compound & case & functional & result \\
\hline
the reactant complex of the gas-phase reaction HfCpCl3 + Si(NH2)4 → Hf(NHSi(NH2)3)Cl3 + CpH & singlet; second reactant: a molecular model of an amino group; surface modeled: silicon nitride & ωB97X-D3(BJ) & entropy with respect to the infinitely separated reactants (298 K, 1 bar) -204.8 J/(mol K); additional inter-reactant Hf–N bond distance 2.37 Å; bond order (Mayer) of the additional Hf···N bonding interaction between the reactants 0.43; Hirshfeld group charge Q of the atoms originating from the first reactant -0.35 e \\
pre-reactive complex of MoO2Br2 and HOSiH2OSiH2OH leading to MoO(OSiH2OSiH2OH)(OH)Br2 in the gas phase & singlet; path: proton relay through the neighboring OH; second reactant: a molecular model of a pair of neighbouring silanols; surface modeled: silica & ωB97X-D3(BJ) & entropy with respect to the infinitely separated reactants (298 K, 1 bar) -210.2 J/(mol K); additional inter-reactant Mo–O bond distance 2.25 Å; bond order (Mayer) of the additional Mo···O bonding interaction between the reactants 0.30; Hirshfeld group charge Q of the atoms originating from the first reactant -0.22 e \\
intermediate in the gas-phase ligand-exchange reaction TiBr4 + BCl3 → TiBr3Cl + BBrCl2 & singlet, with both the old and the new bonds & ωB97X-D3(BJ) & entropy with respect to the infinitely separated reactants (298 K, 1 bar) -152.3 J/(mol K); Hirshfeld group charge Q of the atoms originating from the first reactant 0.13 e \\
product complex for the gas-phase ligand-exchange reaction InF3 + Al(C2H5)3 → In(C2H5)F2 + Al(C2H5)2F & singlet & ωB97X-D3(BJ) & entropy with respect to the infinitely separated reactants (298 K, 1 bar) -172.6 J/(mol K); additional inter-reactant F–Al bond distance 1.82 Å; bond order (Mayer) of the additional F···Al bonding interaction between the reactants 0.64; Hirshfeld group charge Q of the atoms originating from the first reactant -0.08 e \\
product complex of the gas-phase protolysis Ru(EtCp)(dmpd) + CH3OH → Ru(CH3O)(dmpd) + EtCpH & singlet; EtCpH: 1-ethylcyclopentadiene, dmpd: 2,4-dimethylpentadienyl & ωB97X-D3(BJ) & entropy with respect to the infinitely separated reactants (298 K, 1 bar) -183.5 J/(mol K); Hirshfeld group charge Q of the atoms originating from the first reactant 0.29 e \\
reactant complex of the gas-phase reaction Hf(CH3O)3Cp + SiH(NH2)3 → HfH(CH3O)2Cp + Si(NH2)3(OCH3) & singlet; second reactant: a molecular model of a hydride on nitride; surface modeled: silicon nitride & ωB97X-D3(BJ) & entropy with respect to the infinitely separated reactants (298 K, 1 bar) -214.0 J/(mol K); additional inter-reactant Hf–N bond distance 2.42 Å; bond order (Mayer) of the additional Hf···N bonding interaction between the reactants 0.35; Hirshfeld group charge Q of the atoms originating from the first reactant -0.13 e \\
entrance-channel complex of the gas-phase InF3 + CH3 → InF2 + CH3F abstraction & doublet & ωB97X-D3(BJ) & entropy with respect to the infinitely separated reactants (298 K, 1 bar) -117.1 J/(mol K); additional inter-reactant In–C bond distance 2.49 Å; bond order (Mayer) of the additional In···C bonding interaction between the reactants 0.41; Hirshfeld group charge Q of the atoms originating from the first reactant -0.22 e; net spin population (α − β) on the first reactant moiety 0.22 \\
an intermediate of the gas-phase ligand exchange ScBr3 + AlCl3 → ScBr2Cl + AlBrCl2 & singlet, with both the old and the new bonds & ωB97X-D3(BJ) & entropy with respect to the infinitely separated reactants (298 K, 1 bar) -155.5 J/(mol K); Hirshfeld group charge Q of the atoms originating from the first reactant 0.05 e \\
pre-reaction complex of the gas-phase ligand exchange MoCl4 + Zn(C2H5)2 → Mo(C2H5)Cl3 + Zn(C2H5)Cl & triplet & ωB97X-D3(BJ) & entropy with respect to the infinitely separated reactants (298 K, 1 bar) -172.5 J/(mol K); additional inter-reactant Mo–Zn bond distance 2.76 Å; bond order (Mayer) of the additional Mo···Zn bonding interaction between the reactants 0.16; additional inter-reactant Cl–Zn bond distance 2.71 Å; bond order (Mayer) of the additional Cl···Zn bonding interaction between the reactants 0.16; Hirshfeld group charge Q of the atoms originating from the first reactant -0.07 e \\
prereaction complex for gas-phase formation of RuH(C6H6)(NH2) from Ru(C6H6) and NH3 by oxidative addition (OA) & triplet & ωB97X-D3(BJ) (ωB97X-V for some structures) & entropy with respect to the infinitely separated reactants (298 K, 1 bar) -104.1 J/(mol K) \\
reactant complex for gas-phase abstraction from Zn(C2H5)2 by atomic hydrogen to give Zn(C2H4)(C2H5) and H2 & doublet & ωB97X-D3(BJ) & entropy with respect to the infinitely separated reactants (298 K, 1 bar) -79.4 J/(mol K); additional inter-reactant Zn–H bond distance 1.55 Å; bond order (Mayer) of the additional Zn···H bonding interaction between the reactants 0.94; Hirshfeld group charge Q of the atoms originating from the first reactant 0.19 e; net spin population (α − β) on the first reactant moiety 0.98 \\
the reactant complex of the gas-phase oxidative addition Pt(CH3)2 + SiH2Cl2 → Pt(SiH2Cl)(CH3)2Cl & singlet & ωB97X-D3(BJ) & entropy with respect to the infinitely separated reactants (298 K, 1 bar) -161.8 J/(mol K); additional inter-reactant Pt–H bond distance 1.66 Å; bond order (Mayer) of the additional Pt···H bonding interaction between the reactants 0.52; Hirshfeld group charge Q of the atoms originating from the first reactant 0.14 e \\
reactant complex of the gas-phase ligand exchange Pt(acac)2 + AlH3 → PtH(acac) + AlH2(acac) & singlet; acac: acetylacetonate & ωB97X-D3(BJ) & entropy with respect to the infinitely separated reactants (298 K, 1 bar) -134.9 J/(mol K); Hirshfeld group charge Q of the atoms originating from the first reactant 0.35 e \\
product complex of the gas-phase reaction MoOCl4 + Si(OCH3)(OSiH3)3 → MoO(OSi(OSiH3)3)Cl3 + CH3Cl & singlet; second reactant: a molecular model of a methoxy group; surface modeled: silica & ωB97X-D3(BJ) & entropy with respect to the infinitely separated reactants (298 K, 1 bar) -205.7 J/(mol K); Hirshfeld group charge Q of the atoms originating from the first reactant 0.12 e \\
the reactant complex of the gas-phase reaction MoH2Cp2 + C6H5OH → MoH(OC6H5)Cp2 + H2 & singlet; second reactant: a molecular model of a phenolic hydroxyl; surface modeled: an oxidised carbon mask, or a resist & ωB97X-D3(BJ) & entropy with respect to the infinitely separated reactants (298 K, 1 bar) -158.1 J/(mol K); Hirshfeld group charge Q of the atoms originating from the first reactant 0.09 e \\
intermediate of the gas-phase silylation IrCp(CO)2 + SiH4 → Ir(SiH3)(CO)2 + CpH & singlet, whose only reacting bonds are the old Ir-C and the new Ir-Si & ωB97X-D3(BJ) & entropy with respect to the infinitely separated reactants (298 K, 1 bar) -136.9 J/(mol K); additional inter-reactant Ir–H bond distance 1.62 Å; bond order (Mayer) of the additional Ir···H bonding interaction between the reactants 0.79; Hirshfeld group charge Q of the atoms originating from the first reactant 0.10 e \\
prereaction complex for gas-phase formation of IrH(SiHCl2)Cl(CO)2 from IrCl(CO)2 and SiH2Cl2 by oxidative addition (OA) & singlet & ωB97X-D3(BJ) & entropy with respect to the infinitely separated reactants (298 K, 1 bar) -174.9 J/(mol K); additional inter-reactant Ir–Cl bond distance 2.43 Å; bond order (Mayer) of the additional Ir···Cl bonding interaction between the reactants 0.39; additional inter-reactant Cl–Si bond distance 2.86 Å; bond order (Mayer) of the additional Cl···Si bonding interaction between the reactants 0.23; Hirshfeld group charge Q of the atoms originating from the first reactant -0.13 e \\
intermediate in the gas-phase ligand-exchange reaction NbF5 + BH3 → NbHF4 + BH2F & singlet, with both the old and the new bonds & ωB97X-D3(BJ) & entropy with respect to the infinitely separated reactants (298 K, 1 bar) -142.0 J/(mol K); additional inter-reactant Nb–B bond distance 2.60 Å; bond order (Mayer) of the additional Nb···B bonding interaction between the reactants 0.20; Hirshfeld group charge Q of the atoms originating from the first reactant 0.14 e \\
product complex for the gas-phase ligand-exchange reaction TiF4 + Al(CH3)2Cl → TiClF3 + Al(CH3)2F & singlet & ωB97X-D3(BJ) & entropy with respect to the infinitely separated reactants (298 K, 1 bar) -167.6 J/(mol K); additional inter-reactant F–Al bond distance 1.83 Å; bond order (Mayer) of the additional F···Al bonding interaction between the reactants 0.54; Hirshfeld group charge Q of the atoms originating from the first reactant -0.10 e \\
entrance-channel complex of the gas-phase MoO2Br2 + SiCl3 → MoO2Br + SiBrCl3 abstraction & doublet & ωB97X-D3(BJ) & entropy with respect to the infinitely separated reactants (298 K, 1 bar) -169.2 J/(mol K); additional inter-reactant Mo–Si bond distance 2.74 Å; bond order (Mayer) of the additional Mo···Si bonding interaction between the reactants 0.46; Hirshfeld group charge Q of the atoms originating from the first reactant -0.12 e; net spin population (α − β) on the first reactant moiety 0.57 \\
product complex for the gas-phase ligand-exchange reaction RhCl(PF3)2 + Al(CH3)3 → Rh(CH3)(PF3)2 + Al(CH3)2Cl & singlet & ωB97X-D3(BJ) & entropy with respect to the infinitely separated reactants (298 K, 1 bar) -197.8 J/(mol K); additional inter-reactant Rh–Al bond distance 2.33 Å; bond order (Mayer) of the additional Rh···Al bonding interaction between the reactants 0.68; additional inter-reactant Rh–C bond distance 2.22 Å; bond order (Mayer) of the additional Rh···C bonding interaction between the reactants 0.59; Hirshfeld group charge Q of the atoms originating from the first reactant -0.01 e \\
the reactant complex of the gas-phase reaction CoCp(CO) + Si(NH2)(OSiH3)3 → CoH(NHSi(OSiH3)3)Cp(CO) & triplet; second reactant: a molecular model of an amino group on oxide; surface modeled: silicon oxynitride & ωB97X-D3(BJ) & entropy with respect to the infinitely separated reactants (298 K, 1 bar) -199.0 J/(mol K); Hirshfeld group charge Q of the atoms originating from the first reactant -0.14 e; net spin population (α − β) on the first reactant moiety 1.95 \\
product complex of the gas-phase ligand exchange Sn(N(CH3)2)4 + AlH3 → SnH(N(CH3)2)3 + AlH2(N(CH3)2) & singlet & ωB97X-D3(BJ) & entropy with respect to the infinitely separated reactants (298 K, 1 bar) -175.7 J/(mol K); additional inter-reactant N–Al bond distance 1.95 Å; bond order (Mayer) of the additional N···Al bonding interaction between the reactants 0.63; Hirshfeld group charge Q of the atoms originating from the first reactant 0.11 e \\
intermediate of the gas-phase insertion Ti(N(CH3)2)2Cl2 + SiH2 → Ti(N(CH3)2)2(SiH2Cl)Cl & singlet, with both the old and the new bonds, off the path & ωB97X-D3(BJ) & entropy with respect to the infinitely separated reactants (298 K, 1 bar) -168.6 J/(mol K); additional inter-reactant Ti–H bond distance 2.16 Å; Hirshfeld group charge Q of the atoms originating from the first reactant 0.07 e \\